| Formula | Space group | Method | Remark | Electron band mass [m_0] |
|---|---|---|---|---|
| tetragonal ordered Ga0.2Al0.8N | I4/m | DFT (PBEsol) | - | 0.44 |
| BaInAlTe4 | P4/nbm | r2SCAN meta-GGA | - | 0.26 |
| trigonal MgRbAsBr6 | P312 | BEEF-vdW | - | 1.40 |
| rhombohedral ZnBe3S3Te | R3m | TASK | - | 0.35 |
| trigonal Al2CaSi2O8 | P-3 | r2SCAN meta-GGA | - | 0.47 |
| orthorhombic Bi2CdBa2 | Cmc2_1 | HSE06 hybrid DFT | - | 0.07 |
| MgSnS2 | P3m1 | WC | - | 0.35 |
| rhombohedral BiCa2IO6 | R3 | AM05 | doubtful: it relaxed to a cell whose proportions differ from the given one's by over 8% | 0.82 |
| rhombohedral LiGdO2 | R-3m | r2SCAN meta-GGA | - | 0.47 |
| monoclinic SnBa4SiO8 | Pm | DFT (PBEsol) | - | 0.56 |
| NbGaCl6 | R-3 | r2SCAN meta-GGA | - | 0.80 |
| trigonal Al6PAs2Sb3 | P3m1 | DFT-LDA | doubtful: the gap is so narrow that the bands may be inverted | 0.19 |
| trigonal SnAgCsCl6 | P312 | AM05 | - | 1.16 |
| monoclinic Si5GeP6 | Cm | r2SCAN+D3(BJ) | doubtful | 0.39 |
| tetragonal ordered Mg0.5Hg0.5S | I-42d | GAM | - | 0.22 |
| tetragonal antiperovskite Li2HOCl | - | r2SCAN+D3(BJ) | - | 0.51 |
| monoclinic GaInSSe | Cm | r2SCAN+D4 | - | 0.28 |
| monoclinic Sc8S5O7 | C2 | r2SCAN meta-GGA | - | 0.97 |
| cubic LuSr2AsO6 | Fm-3m | r2SCAN meta-GGA | - | 0.38 |
| Fr2AsCl5 | I4mm | r2SCAN+SOC | doubtful | 1.84 |
| monoclinic AuKI2 | C2/m | DFT (PBEsol) | - | 0.34 |
| trigonal Ag2LiCsTe2 | P-3m1 | DFT (PBEsol) | - | 0.11 |
| orthorhombic Ca2SrSSe2 | Immm | r2SCAN+D3(BJ) | doubtful | 0.41 |
| orthorhombic ZrHfGe2O8 | Cmmm | DFT (PBEsol) | - | 0.35 |